Computed values

Within BEEF-vdW, on RPBE's structures, the (011) surface of LiAg4In3 (P-1) (remark: relaxed again to a volume 9% larger than its try's) is found to have a COOH adsorption energy (BEEF-vdW) of -0.49 eV.
SrZnSnSe4 (Ama2) was studied in r2SCAN, where its volume per atom equals 28.6 Å3/atom.
A single gallium impurity atom in C₂SiTi₃ (P6₃/mmc, #194) was studied in r2SCAN, where its ΔH_sol(Ga on C site) equals 3.53 eV, its C-site substitutional solution enthalpy of Ga at solute saturation equals 4.10 eV and its volume change per Ga atom substituting for C equals 12.7 Å^3.
Within band alignment in G0W0 (on r2SCAN's bands), the (110) surface of MgGa2SnN4 (Pmn21) (against: water) (remark: about 0.6 eV more on a face of like energy) is found to have a G₀W₀ ionisation potential (IP) of 6.57 eV, an EA (G0W0) of 3.70 eV and a G0W0 driving force for oxygen evolution at pH 7 of 1.32 eV.
The neutral point defect V(N) in MnN₃Sr₃ (P6₃/m, #176) was studied in r2SCAN, where its total magnetic moment change ΔM upon vacancy formation equals 1.03 μ_B.
Within r2SCAN+U, K₃O₈V₃ (P-3m1, #164) is found to have a B_0 of 60 GPa.
Sc5As2S (Pnma) was studied in r2SCAN+rVV10, where its heat of formation equals -1.38 eV/atom.
Ba2ZnAs2 (Ibam) was studied in r2SCAN+rVV10, where its B_0 equals 43 GPa.
Ga7AlO12 (P-1) was studied in r2SCAN+rVV10, where its net spin moment equals 0.00 μB per atom.
Within the study of a defect in HSE06 (with r2SCAN's lattice and size correction), F on O's site in cubic Sc2O3 (Ia-3) is found to have a donor level below the CBM (HSE06) of 0.34 eV, an E_A − E_VBM of the defect (HSE06) of 5.58 eV and a HSE06 energy separation between the deepest defect level and the nearest band edge of 0.34 eV.
Within r2SCAN, Ca₂P₂Se₆ (P2₁/c, #14) is found to have a net spin moment of 0.00 μB per atom.
ordered Zr₀.₇₅Ti₀.₂₅O₂ (I-42m, #121) (face: (1 1 2)) was studied in r2SCAN+rVV10, where its area-averaged γ of the equilibrium crystal shape (ECS) equals 1.64 J/m^2, its Wulff area ratio A_{hkl}/A_total for the dominant form equals 31 %, its flatness of the Wulff construction equals 1.08, its Wulff shape elongation equals 1, its sphericity (Wulff construction) equals 0.96 and its ΔE_f (5 nm particle) equals -3.540 eV/atom.